Compound & Space group & System & Theory & Remark & Result \\
\hline
OH-terminated α-cristobalite SiO2(101) bearing 4.9 single Si–OH groups per square nanometer & - & C atom (in C8H19MoN2; bonded to N and 3 C; one of 2 alike) of the adsorbed product of the step O-Mo(NtBu)2(NMe2)* → O-MoH(NtBu)2* + MeN=CH2 (earlier: Mo(NtBu)2(NMe2)2 binds at O-H and loses NMe2 as HNMe2), coverage 0.61 per nm² & r2SCAN ΔSCF on r2SCAN+rVV10 geometries & not checked against measurements; the product may have lower forms & core-level C 1s binding-energy shift (relative to C bonded to N and 3 C in gaseous Mo(NtBu)2(NMe2)2) 0.18 eV; initial-state part of the C 1s shift (relative to C bonded to N and 3 C in gaseous Mo(NtBu)2(NMe2)2) 0.62 eV; final-state (screening) part of the C 1s shift (relative to C bonded to N and 3 C in gaseous Mo(NtBu)2(NMe2)2) -0.44 eV \\
indium gallium zinc oxide & #160 & H replacing O (HO), ordered model, (1 Ga + 3 Zn)-coordinated O site, charge +1, no free-carrier scattering, 1e20 defects/cm³, averaged over directions & PBEsol (partly with r2SCAN force constants) + T-matrix and Boltzmann transport & the same calculation in r2SCAN missed its lab check on dopants that give free carriers; the defect's scattering is probably a little low; the real, disordered material conducts heat much less well & lattice thermal conductivity (T = 300 K, boundary mean free path Λb = 20 nm) 4.72 W/(m·K); lattice thermal conductivity (T = 300 K, boundary mean free path Λb = 100 nm) 7.84 W/(m·K); lattice thermal conductivity (T = 300 K, boundary mean free path Λb = 1000 nm) 13.3 W/(m·K) \\
germanium & #227 & Se substituting for Ge at the (111) coherent twin boundary, charge 0, relative to its site in the bulk & PBEsol on rescaled r2SCAN geometries (VASP) & not checked against measurements & segregation energy in a hexagonally stacked layer 1.2 Å from the fault centre -0.096 eV; site energy at 2.1 Å from the fault center (cubic stacking) -0.170 eV \\
pristine Ru(0001) & - & band of the C-H stretch of CH3 bonded to N (the lower in wavenumber of 2 such; 2 modes per cell) at the reacting site before the step NMe2* + H* → HNMe2 (earlier: HNMe2 dissociates at a bond to H), 1.0 nm² cell & rev-vdW-DF2 & - & average interatomic distance in the bonds that stretch 1.120 Å \\
copper & #225 & exchange of a solute Pt atom with a neighboring Cu vacancy, 2.53 Å jump with fractional vector 0, 0.5, 0.5 & r²SCAN & not checked against measurements & migration energy Em 1.14 eV \\
α-Al2O3 & R-3c & Cl migration by the interstitial mechanism, path: the lowest for long-range travel, charge +1 & HSE06 & not checked against measurements & diffusion energy barrier 1.69 eV \\
bare Mo(110) surface & - & surface Mo atom (bonded to 10 Mo, and to Cl of the adsorbate; level with the adsorbate-free surface's top heavy atom; one of 2 alike) beside reacted MoO2Cl2 (split into ClMo (on Mo), 2 × O (on Mo) and Cl (on Mo)), coverage 0.89 per nm² & PBEsol ΔSCF on r2SCAN+rVV10 geometries & its lab check passed, but had no case like this; other products may be lower & Mo 3d5/2 core-level binding energy relative to EF (calibrated against one experimental peak) 227.65 eV; Mo 3d5/2 binding energy shift relative to the substrate peak -0.25 eV \\
gas-phase reaction [Mg(SH)2]2 → 2 Mg(SH)2 & - & - & a collision-limit estimate on r2SCAN-D4//PBE0-D3(BJ) & not checked against measurements & maximum possible log10 k∞ at 200 °C, k∞ in s⁻¹ -1.5; maximum possible log10 k∞ at 300 °C, k∞ in s⁻¹ 2.0; maximum possible log10 k∞ at 400 °C, k∞ in s⁻¹ 4.4 \\
pristine W(110) & - & reaction [C2H5O]* + Ru(EtCp)2 → EtCp* + [C2H5O]Ru(EtCp) (Ru(EtCp)2 = bis(ethylcyclopentadienyl)ruthenium) at a full inhibitor layer of ethanol (bound by EtOH → C2H5O* + ½ H2; 6.7 per nm²), less one molecule per cell,, 1.48 nm² cell, gas at 10 Pa & transition-state theory on r2SCAN+rVV10 & not checked against measurements; an inhibitor lifts off the surface, over an unknown barrier; from a constrained structure, not a true saddle; includes a rearrangement of the surface; the reference layer relaxed to a lower form; the top may be a constrained point on the way into the layer; with estimated vibrations & log10 A (s⁻¹), reaction from the adsorbed state, 250 °C 12.6; base-10 logarithm of the unimolecular rate constant from the adsorbed state in s⁻¹ at 250 °C -15.2 \\
Hf(OMe)4 adsorbed on amorphous HfO2 with 6.7 OH per nm² & - & coverage 0.84 per nm², intact & HSE06-D3//r2SCAN+rVV10 & not checked against measurements; one small patch, and a learned potential made the glass; counts from the monomer, though the vapour can be largely dimers & adsorption energy E_ads (negative = exothermic) -3.30 eV \\
one In atom on free-standing graphene with a divacancy & - & at its deepest site & r2SCAN+rVV10 & the spin state depends on the k-mesh & Hirshfeld magnetic moment of In 0.15 Bohr magnetons; total magnetization 1 Bohr magnetons \\
layered hexagonal Al0.67Sc0.33N doped with 4.17 cat% Lu, held flat & - & stress-free, one quasi-random Al30Sc16Lu2N48 cell & r²SCAN & not checked against measurements & a-axis lattice parameter 3.456 Å; c lattice parameter 4.328 Å \\
dissociation of adsorbed SiF2I2 into adsorbed SiF2I and adsorbed I on the Ru/Si-terminated (110) surface of CsCl-type RuSi & - & - & harmonic transition-state theory on rev-vdW-DF2 & this method missed its lab check on barriers; it probably has a faster way to split & log10 of the reverse reaction rate per site in s⁻¹ at unit coverages and 300 °C -4.7; log10 of the reaction probability per gas-surface collision at 300 °C 0.0 \\
loss of one F atom from adsorbed IrF6 to the Ir(111) surface, leaving IrF5* and F*, at a fluorine precoverage of 5.8 atoms per nm² & - & 1.03 nm² cell & optB88-vdW//rev-vdW-DF2 & the same calculation in rev-vdW-DF2 missed its lab check on clean surfaces' barriers & activation barrier relative to the adsorbed reactant 0.31 eV; transition-state energy referenced to the vapor-phase reactant -2.08 eV; ETS(covered) − ETS(clean), both relative to the gas phase 0.26 eV \\
4H-silicon carbide & #186 & C vacancy next to O replacing C (VC–OC), 4H polytype, charge +1, spin 1/2, on the hexagonal site of C and the quasi-cubic site of C, about Cs symmetry, nucleus: C with 4 Si at 1.86 to 1.90 Å, 1.89 Å from the atom with the most spin, mean of 2 alike & HSE06 & - & smallest-magnitude principal value of the ¹³C hyperfine tensor 4.65 MHz; ¹³C hyperfine principal value A2 (intermediate in magnitude) 5.09 MHz; ¹³C hyperfine tensor eigenvalue with the largest absolute value 10.7 MHz; core contribution to A_iso(¹³C) -1.56 MHz \\
decomposition of adsorbed Al(CH3)2ClF to adsorbed Al(CH3)ClF and adsorbed CH3 on Al/Rh-terminated RhAl(110) & - & - & rev-vdW-DF2 & an earlier saddle may be higher & length of the breaking Al-C bond in the transition state 2.94 Å; rigid-slab imaginary frequency at the first-order saddle point, given as a positive number 110 cm-1; Bader charge on the adsorbate in the transition state (net) -0.62 e; zero-point energy correction to the forward activation energy 0.03 eV \\
gas-phase reaction [Ga(iPr)3]2 → 2 Ga(iPr)3 & - & - & r2SCAN-D4//PBE0-D3(BJ) & the dimer is a loose pair & heat of dissociation at 298 K 30.1 kJ mol⁻¹ \\
single-layer GeSe with the SnS-type structure & - & at +4% strain along the zigzag axis with the other axis held, relaxed from a polar start & HSE06 on r2SCAN+rVV10 geometries & not checked against measurements & computed band gap Eg 2.1 eV \\
alpha-quartz germanium dioxide & #152 & F replacing O (FO), charge +1, atom: Ge with 3 O at 1.71 to 1.72 Å and 1 F at 1.92 Å, 1.9 Å from the defect & HSE06 ΔSCF on r2SCAN geometries & such values missed their lab check & change in germanium 2p binding energy from its perfect-crystal value 1.70 eV \\
cubic aluminum phosphide & - & H interstitial (H_i), charge +1, no free-carrier scattering & PBEsol (partly with r2SCAN force constants) + T-matrix and Boltzmann transport & the same calculation in r2SCAN missed its lab check on dopants that give free carriers; the defect's scattering is probably a little low; rough, as an atom is too loosely held to be harmonic; rough, as it relaxed to another structure than r2SCAN's; that move may be an artifact of one k-point & kL (300 K, defect conc. 1e17 cm⁻³) 82.3 W/(m·K); lattice thermal conductivity at 300 K for a defect concentration of 1 × 10¹⁸ cm⁻³ 79.2 W/(m·K); lattice thermal conductivity κl (300 K, 1e19 defects/cm³) 64.5 W/(m·K); phonon thermal conductivity at 300 K and a defect density of 1 × 10²⁰ cm⁻³ 35.2 W/(m·K); lattice thermal conductivity κL (300 K, 1e21 defects/cm³) 11.8 W/(m·K) \\
gas-phase dissociative ionization e⁻ + IrCp(thf) → IrCp + THF⁺ + 2 e⁻ & - & thf: tetrahydrofuran & ωB97M-V//ωB97X-D3(BJ) & not checked against measurements; a ground state's spin is unsure & thermochemical threshold Eth(0 K) 10.44 eV \\
m-Hf0.5Zr0.5O2 (-111) slab in vacuum (P21/c, 5 cation layers) & - & Hf and Zr in alternate planes, at +3% biaxial strain, bare & r2SCAN+rVV10 & not checked against measurements & ⟨q_Bader⟩ of cations in cation layer 1 (surface layer = 1, average of both faces) 2.64 e; ⟨q_Bader⟩ of cations in cation layer 2 (surface layer = 1, average of both faces) 2.67 e; ⟨q_Bader⟩ of cations in cation layer 3 (surface layer = 1, average of both faces) 2.67 e \\
gas-phase dissociation V(OiPr)2 → V(OiPr) + OiPr & - & - & B2GP-PLYP-D3(BJ)//ωB97X-D3(BJ) & not checked against measurements & energy required to break the bond at T = 0 K 5.03 eV \\
otherwise clean pseudomorphic Si0.5Ge0.5(001)-2×1 on Si (−2.0% in-plane strain) & - & reaction Ge2H5* → GeH2* + GeH3* (decomposition of an adsorbed fragment; the group's GeH3 moves to a surface Si atom that is two bonds from its site, and its Ge atom bonds to a surface Si atom that is bonded to its site) at the two atoms of one dimer (Si-Ge2H5 and Si-H), 2.36 nm² cell & r2SCAN+rVV10 & not checked against measurements; one random arrangement of the alloy & best-site reaction energy to the product, among the sites sampled -0.56 eV \\
second activated complex formed as water breaks the Si–N bond of SiH(OH)2-NHSiH3 (a cluster mimicking silicon nitride) with the help of H3PO4 in an aqueous medium & - & 3 further explicit waters, etchant at 1 mol/L, associative path; at this point: H transfer & B3LYP-D4/C-PCM & - & Si-N bond distance (bond to the leaving group) 2.021 Å; imaginary frequency magnitude 690 cm-1 \\
layer-ordered aluminum-substituted ZrO2 in the polar oIII phase (Pca2_1, 12.5 cat.% dopant filling consecutive cation planes in turn normal to a, compensated by V_O on 3.12% of the O sublattice) & - & stress-free, Zr28Al4O62 cell & HSE06 & not checked against measurements; the polar phase is strongly distorted; the cell is held, and may deform if free & orientationally averaged ε∞ 4.47 \\
the gas-phase dissociative electron attachment e⁻ + RuCp2 → RuCp + Cp⁻ & - & - & ωB97M-V//ωB97X-D3(BJ) & not checked against measurements & thermochemical threshold Eth(0 K) 4.07 eV \\
the fcc Al(111) / C54 TiSi2(001) junction & - & listed from the bottom up, matched at 3:1 surface cells, strained by up to 1.5%, close-packed rows parallel, with a the shortest axis and c the longest & r2SCAN + Landauer transport & this method missed its lab check on sharp joins of pure metals; an idealized interface & specific resistance (resistance × area) 1.48 fΩ m²; average electron reflection coefficient, incident from the bottom Al 74.9 %; ⟨R⟩ from the top TiSi2 side 31.0 %; area-normalized Landauer conductance 0.3589 ×10¹⁵ S/m² \\
gas-phase negative-ion formation process CoBr + e⁻ → Br⁻ + Co & - & - & r2SCAN-D4//ωB97X-D3(BJ) & not checked against measurements; the double hybrid and the other functionals disagree & thermochemical threshold Eth(0 K) 0.14 eV \\
wurtzite AlN alloyed with Cr at 25% of the cation sites & - & stress-free, one quasi-random Al36Cr12N48 cell, uniform polarization reversal through the layered hexagonal structure & r2SCAN+rVV10 & not checked against measurements; a structure has almost no gap, so the k-mesh may be too coarse; an electronic state is unsure & ΔEsw (switching barrier) 74.9 meV per formula unit; relative energy of the reversed state (initial state = 0, dopants not redistributed) 0.1 meV per formula unit \\
a-TiO2 with a surface OH coverage of 4.1 per nm² & - & reaction O-[C5H13O2Si]* + Hf(NMe2)4 → O-Hf(NMe2)3* + [C5H13O2Si]NMe2* (Hf(NMe2)4 = tetrakis(dimethylamido)hafnium) at a full inhibitor layer of trimethoxy(propyl)silane (bound by Si(nPr)(OMe)3 + H* → SiC5H13O2* + CH4O; 2.0 per nm²), less one molecule per cell,, 1.46 nm² cell & optB88-vdW//r2SCAN+rVV10 & not checked against measurements; one patch of a glass that a learned potential made; other bonds change too & adsorbed-product state energy with respect to the isolated reactants -0.90 eV \\
a-In-Ga-Zn-O with an In:Ga:Zn atomic ratio of 1:1:4 & - & - & r²SCAN & a learned potential made the glass & mean Bader charge on In 1.92 e; mean Bader charge on Ga 1.92 e; mean Bader charge on Zn 1.30 e; mean Bader charge on O -1.29 e \\